HfPdAg in I4mm by HSE06 hybrid DFT → density of states within about 0.2 eV of the Fermi level 0.257 states/eV per atom, mean Fermi velocity 7.283 10⁵ m/s
CrRh6Ru2 in C2/m, (001)-plane biaxial strain: +2.4%, cell clamped out of plane by DFT (PBEsol) → density of states within about 0.2 eV of the Fermi level 1.183 states/eV per atom, energy relative to the unstrained cell 31.66 meV/atom, mean in-plane stress, positive in tension 14.80 GPa
CuF4Pt in Immm by LDA+SOC → density of states within about 0.2 eV of the Fermi level 0.636 states/eV per atom, largest spin moment on one atom 0.289 μB, largest orbital moment on one atom, in size 0.042 μB
FeMnZn4 in Immm, +3.38% shear deformation between [100] and [001] by DFT (PBEsol) → density of states within about 0.2 eV of the Fermi level 0.561 states/eV per atom, spin polarisation near the Fermi level -43.19 %, largest spin moment on one atom 3.170 μB, energy relative to the unstrained cell 2.972 meV/atom, shear stress 2.103 GPa
AgNi2InSb in P3m1 by vdW-DF-cx → density of states within about 0.2 eV of the Fermi level 0.375 states/eV per atom
Nb in Pm-3n by HSE12s → density of states within about 0.2 eV of the Fermi level 0.892 states/eV per atom
AgAu4Bi in C2/m by r2SCAN meta-GGA → density of states within about 0.2 eV of the Fermi level 0.271 states/eV per atom
Al2CrFe5 in I4/mmm by PBEsol+SOC → density of states within about 0.2 eV of the Fermi level 0.898 states/eV per atom, largest spin moment on one atom 2.243 μB, largest orbital moment on one atom, in size 0.041 μB
Co4TiV in F-43m by r2SCAN meta-GGA → density of states within about 0.2 eV of the Fermi level 0.918 states/eV per atom, spin polarisation near the Fermi level -47.32 %, largest spin moment on one atom 1.514 μB
IrNb in P4/mmm, -2% uniaxial strain parallel to [001] by GW (G0W0 from PBEsol) → density of states within about 0.2 eV of the Fermi level 0.778 states/eV per atom, mean Fermi velocity 6.310 10⁵ m/s
B3C2Gd2 in Cmmm, +1.5% uniaxial strain parallel to [001] by r2SCAN meta-GGA → density of states within about 0.2 eV of the Fermi level 0.255 states/eV per atom, spin polarisation near the Fermi level 4.32 %, largest spin moment on one atom 6.845 μB
As4AuFe in P2/m by AM05+SOC → density of states within about 0.2 eV of the Fermi level 0.417 states/eV per atom